With r²SCAN, we obtain for a Zn atom (bonded to 4 O; 3.31 Å from the defect) at an O vacancy holding one H (charge -1; as H on metal; the missing O was bonded to 4 In; nearest metals In at 1.7 Å, In at 1.8 Å, In at 2.2 Å, In at 2.4 Å and Zn at 3.2 Å) in amorphous multicomponent oxide with In, Ga and Zn cations in a mole ratio of 5:1:3 (remark: such values missed their lab check; a learned potential made the glass; it may ionize in a larger cell; metals trap two of the electrons, and in HSE06 such forms are almost never as stable as charge +1) a nuclear quadrupole coupling constant C_Q of ⁶⁷Zn of 14.4 MHz and an EFG asymmetry parameter η of 0.89.
With GGA-PBEsol, we obtain for the band of the antisymmetric C-H stretch of CH3 bonded to N (the lower in wavenumber of 2 such; 2 modes per cell) at the reacting site after the step Si-H* + Mo(NtBu)2(NMe2)2 → Si-Mo(NtBu)2(NMe2)* + HNMe2 on hydrogen-terminated silicon (100)-(2×1) with one hydrogen atom at each end of every dimer (A_cell = 1.2 nm²) (remark: the product may have lower forms) an intensity-weighted average harmonic wavenumber of 2943 cm^-1.
Calculations on the reaction CH2N* → CH2* + N* on Al/Cu-terminated θ-CuAl2(101) with harmonic transition-state theory on optB88-vdW//rev-vdW-DF2 (remark: the same calculation in rev-vdW-DF2 missed its lab check on barriers) yield a log₁₀ of the forward rate constant kf (s⁻¹) at 200 °C of 0.6, a log₁₀ of the forward rate constant kf (s⁻¹) at 300 °C of 2.9 and a log₁₀ of the forward rate constant kf (s⁻¹) at 400 °C of 4.5.
Calculations on Ru migration by the interstitial mechanism in rutile SnO2 (space group P42/mnm) (path: the lowest for long-range travel, charge +2) with r²SCAN (remark: a change of spin could lower the barrier; a rival form or path lies close; the supercell may bias an open shell's anisotropy; not checked against measurements) yield a lowest eigenvalue of the saddle-point elastic dipole tensor relative to the orientation-averaged ground state (positive for lattice expansion) of -17.6 eV, a second-largest eigenvalue of the migration dipole tensor P_sad − ⟨Pgs⟩, ground state averaged over its orientations, positive sign for dilation of 18.6 eV and a largest eigenvalue of ΔPij = Pij(saddle) − ⟨Pij(ground state)⟩ averaged over orientations (positive for lattice expansion) of 23.4 eV.